m-ZrO₂, Cl_O–C_O center, charge -2, spin 1/2, on the O site with 4 Zr at a mean 2.21 Å and the O site with 3 Zr at a mean 2.09 Å, about C1 symmetry, nucleus: Cl with 3 Zr at 2.41 to 2.64 Å, 2 O at 2.63 to 2.69 Å and 1 C at 2.72 Å, part of the defect, 2.41 Å from the atom with the most spin by r2SCAN on HSE06 geometries (remark: the isotropic part lacks core polarization; in a test radical the isotropic part was over 25% off the all-electron value) => isotropic hyperfine parameter A_iso of chlorine-35 -1.99 MHz, axial part b of the chlorine-35 hyperfine interaction (where A∥ = a + 2b) -0.26 MHz